DFT results

DFT-PBEsol gives In5As2Sb3 in Cm a wavenumber of the lowest-lying optical phonon at the Brillouin zone centre (negative if imaginary) of 35.96 cm-1.
DFT-r2SCAN gives a neutral Al vacancy (site 4 of 4) in Ca3LaAl8 in R3m (48-atom cell, from the pure elements) a defect formation energy of 1.48 eV.
DFT-HSE06 gives orthorhombic Al2BAs3(010) in Imm2, orthorhombic (17.1 Å thin film) a theoretical minimum direct band gap of 1.512 eV.
PET-OMat-S (machine-learned potential) gives tetragonal Ta4MoCr in P4/mmm, tetragonal a C44 of 36.15 GPa, a VRH Poisson's ratio of 0.382, a longitudinal sound velocity vl (polycrystalline) of 4.373 km s⁻¹, a speed of sound (shear waves, polycrystal) of 1.908 km s⁻¹ and an elastic Debye temperature θD of 251.1 K.
DFT-PBEsol predicts that rhombohedral RuTlF6 in R-3m, rhombohedral has a volume per atom of 16.3 A^3/atom.
PET-OMat-S (machine-learned potential) gives rhombohedral TiVSnS6 in R3, rhombohedral (remark: doubtful: it includes the strain energy of another functional's geometry) an E_form of -0.74 eV atom⁻¹.
DFT-r2SCAN gives a substitutional beryllium impurity at the copper site (Be_Cu) (5-fold site) in alpha-copper(II) orthovanadate in P-1, triclinic (1-in-6 replacement) a length of lattice vector a of 5.194 Å, a b-axis length of 5.179 Å, a lattice constant c of 6.609 Å, a ⟨d⟩ from the doped site to its 5 NNs of 1.867 Å and a relative change in volume per atom of -3.132 %.
optB88-vdW predicts that tetragonal Ti5Ru4Rh(101) in P4/mmm, tetragonal (12.0 Å thin film) has a work function φ of 3.79 eV.